Simulation summary

Q: What does r2SCAN+rVV10 give for an isolated slab with 6 metal-atom layers built from bulk P21/c ZrO₂ in the (001) orientation (H₂O uptake: 1 per 27 Å² per face) (remark: not checked against measurements)?
A: The change from the bulk in the spacing between cation layers 1 and 2 (counted from the surface, mean of both faces) is 0.9 %, the change from the bulk in the spacing between cation layers 2 and 3 (counted from the surface, mean of both faces) is 0.6 % and the change from the bulk in the spacing between cation layers 3 and 4 (counted from the surface, mean of both faces) is 0.7 %.

Q: What does r2SCAN+rVV10 give for a polar o-phase (Pca21) HfO₂ (001) film with 5 layers of metal ions and vacuum on both sides (bulk P ∥ c, clean slab, +/− faces set by P as cut) (remark: this method missed its lab check; the film left that phase as it relaxed, and what it became depends on the search)?
A: The change from the bulk in the spacing between cation layers 1 and 2 (counted from the polarization's positive face) is 5.2 %, the change from the bulk in the spacing between cation layers 2 and 3 (counted from the polarization's positive face) is 5.2 %, the change from the bulk in the spacing between cation layers 3 and 4 (counted from the polarization's positive face) is 4.2 % and the change from the bulk in the spacing between cation layers 4 and 5 (counted from the polarization's positive face) is 8.4 %.

Q: What does r2SCAN+rVV10 give for an isolated slab with 6 metal-atom layers built from bulk P21/c Hf₀.₅Zr₀.₅O₂ in the (010) orientation (27 Å² in-plane cell with alternate Hf and Zr layers, 2 O removed and 2 NH substituted at each of the two surfaces) (remark: not checked against measurements)?
A: The change from the bulk in the spacing between cation layers 1 and 2 (counted from the surface, mean of both faces) is -12.6 %, the change from the bulk in the spacing between cation layers 2 and 3 (counted from the surface, mean of both faces) is 1.5 % and the change from the bulk in the spacing between cation layers 3 and 4 (counted from the surface, mean of both faces) is -0.6 %.